DFT results

We ran PBEsol+SOC on Nb₃Co₂Rh (Cm) and found that its calculated band gap Eg is 0.00 eV.

When CuMnO₂ (P1̄) (uniaxially strained by +1% along [100]) is calculated with HSE06, the calculated band gap Eg is 2.00 eV.

We ran HSE06 on VCd₃ (Pm3̄m) (fixed NbCd₃ cell) and found that its calculated band gap Eg is 0.00 eV.

We ran r²SCAN on La₄Pb₂O (I4/mmm) (-3.6% [100] uniaxial strain, lateral dimensions fixed) and found that its calculated band gap Eg is 0.00 eV.

When YAsTe (Pnma) (shear strain of +4.5% between the [001] and [100] directions) is calculated with TASK, the calculated band gap Eg is 0.00 eV.

When La₂Zn₃Si (Fmmm) is calculated with r²SCAN, the calculated band gap Eg is 0.00 eV.

We ran MN15 on Al₃PAs₂ (I4̄m2) and found that its calculated band gap Eg is 3.24 eV.

We ran r²SCAN on Rb3CsAg2Bi2 (Pm) and found that its calculated band gap Eg is 1.10 eV.